WMoS2Se2 (P-6m2), V substituting for W (next to 6 S), 1 in 6 / MS-B86bl (remark: doubtful: it includes the strain energy of another functional's geometry) / energy of substitution: -0.29 eV
GaAlAs2 (P3m1, no. 156), Pb-on-Ga substitution (PbGa) (site 1 of 3), on 1 of 12 sublattice sites / PBEsol+D3(BJ) (remark: doubtful: it includes the strain energy of another functional's geometry) / energy of substitution: 1.78 eV
W2S3Te (P3m1, no. 156), As-on-S substitution (AsS) (site 2 of 6), on 1 of 18 sublattice sites / rev-vdW-DF2 / energy of substitution: 1.78 eV
Al3P2As (P21, no. 4), Si-on-P substitution (SiP) (site 2 of 2), on 1 of 16 sublattice sites / SevenNet-0 (machine-learned potential) / energy of substitution: 1.75 eV
HfTiZn2 (P4/mmm), Nb substituting for Ti, 1 in 8 / PET-OMat-S (machine-learned potential) / energy of substitution: 0.54 eV
Ba2SrHf2O7 (I4/mmm, no. 139), Ca-on-Ba substitution (CaBa), on 1 of 4 sublattice sites / hybrid DFT (HSE06) (remark: doubtful: it includes the strain energy of another functional's geometry) / energy of substitution: 0.52 eV
trirutile-type NiTa2O6, Bi-on-Ta substitution (BiTa), on 1 of 8 sublattice sites / r²SCAN+rVV10 / energy of substitution: 7.95 eV
Cd4HgSeTe4 (I-4), P substituting for Te, 1 in 12 / DFT (r2SCAN) / energy of substitution: 1.63 eV
Mo2Si (I4/mcm, no. 140), Cr-on-Mo substitution (CrMo), on 1 of 16 sublattice sites / DFT (r2SCAN) / energy of substitution: 0.76 eV
MnGa2Se4 (I-4), Ag substituting for Mn, 1 in 5 / PET-OMat-S (machine-learned potential) / energy of substitution: 0.75 eV
B2 NiAl, Mg-on-Ni substitution (MgNi), on 1 of 16 sublattice sites / DFT (LDA) (remark: doubtful: it includes the strain energy of another functional's geometry) / energy of substitution: 2.53 eV
w-InN, P-on-In substitution (PIn), on 1 of 24 sublattice sites / r²SCAN+D4 / energy of substitution: 0.17 eV
TiTa2Fe3 (P4/mmm), Cu substituting for Fe (14-fold site), 1 in 12 / MACE-MPA-0 (machine-learned potential) / energy of substitution: 0.86 eV
Y4As3Sb (Cmmm, no. 65), Te-on-Sb substitution (TeSb), on 1 of 4 sublattice sites / PET-MAD-S 1.6 (machine-learned potential) / energy of substitution: -0.90 eV
NiGe (P4/nmm, no. 129), Fe-on-Ni substitution (FeNi), on 1 of 16 sublattice sites / r²SCAN+rVV10 (remark: doubtful: it includes the strain energy of another functional's geometry) / energy of substitution: 0.82 eV
NbWSe3Te (P3m1, no. 156), Sb-on-Te substitution (SbTe) (site 2 of 2), on 1 of 6 sublattice sites / DFT (LDA) (remark: doubtful: it includes the strain energy of another functional's geometry) / energy of substitution: 1.11 eV
SrCaRh2Ge2 (P4mm, no. 99), Ta-on-Ca substitution (TaCa), on 1 of 4 sublattice sites / DFT (r2SCAN) / energy of substitution: 2.10 eV
NiCu2Zn3 (P-3m1), Pt substituting for Cu (site 3 of 3), 1 in 12 / optB86b-vdW (remark: doubtful: it includes the strain energy of another functional's geometry) / energy of substitution: -0.80 eV
CuInS2 (R3m), N substituting for S (next to 1 Cu and 3 In), 1 in 14 / hybrid DFT (HSE06) (remark: doubtful: it includes the strain energy of another functional's geometry) / energy of substitution: 1.86 eV
Sc3InS (R-3m), Zn substituting for In, 1 in 7 / hybrid DFT (HSE06) (remark: doubtful: it includes the strain energy of another functional's geometry) / energy of substitution: 0.97 eV
BaCu4Se3 (Cmcm, no. 63), Bi-on-Se substitution (BiSe) (6-fold site), on 1 of 12 sublattice sites / r²SCAN+SOC (remark: doubtful: it includes the strain energy of another functional's geometry) / energy of substitution: 1.67 eV
orthorhombic PbZrO3, Ge-on-Pb substitution (GePb) (8-fold site), on 1 of 8 sublattice sites / DFT (PBEsol) / energy of substitution: 0.29 eV
NbAgIn2 (P4/mmm, no. 123), Cu-on-Ag substitution (CuAg), on 1 of 8 sublattice sites / hybrid DFT (HSE06) (remark: doubtful: it includes the strain energy of another functional's geometry) / energy of substitution: -0.06 eV
Ir7Cu (Fm-3m, no. 225), Li-on-Cu substitution (LiCu), on 1 of 4 sublattice sites / hybrid DFT (HSE06) / energy of substitution: -1.34 eV
In6Ga2As5Sb3 (Pm, no. 6), Te-on-As substitution (TeAs) (site 3 of 5), on 1 of 10 sublattice sites / DFT (LDA) (remark: doubtful: it includes the strain energy of another functional's geometry) / energy of substitution: 0.15 eV
GaAl3N2P2 (Cm, no. 8), S-on-N substitution (SN) (next to 3 Al and 1 Ga), on 1 of 8 sublattice sites / PET-OMat-S (machine-learned potential) / energy of substitution: -0.16 eV
USbTe (P4/nmm, no. 129), Bi-on-Te substitution (BiTe), on 1 of 8 sublattice sites / DFT (PBEsol) / energy of substitution: 1.30 eV
beta-Ga2Se3 (Cc, no. 9), Mo-on-Ga substitution (MoGa) (site 1 of 2), on 1 of 12 sublattice sites / PET-OMat-S (machine-learned potential) / energy of substitution: 2.37 eV
Sr2Au3AgAl4 (C222, no. 21), Cd-on-Al substitution (CdAl) (site 3 of 3), on 1 of 12 sublattice sites / r²SCAN+SOC (remark: doubtful: it includes the strain energy of another functional's geometry) / energy of substitution: 0.38 eV
SrCu2O2 (Fddd), Ga substituting for Cu, 1 in 12 / DFT (r2SCAN) / energy of substitution: 0.19 eV
δ-Al3Ni2, Pt-on-Al substitution (PtAl) (6-fold site), on 1 of 18 sublattice sites / DFT (LDA) (remark: doubtful: it includes the strain energy of another functional's geometry) / energy of substitution: 1.26 eV
ZnAl2O4 spinel (Fd-3m, no. 227), Sc-on-Zn substitution (ScZn), on 1 of 8 sublattice sites / DFT (PBEsol) / energy of substitution: -1.32 eV